compound; symmetry; functional; remark; largest atomic spin magnetic moment [μB]
MnNaRb2H6; #164; r²SCAN; doubtful: differences from other cells or methods may come from unequal k-meshes, smearings or other settings; 1.708